First-principles data

epsilon-FeSi-type nickel monosilicide (001) surface, 6.7 Å thin film
functional: PBEsol
γ$_{surf}$: 1.12 J/m²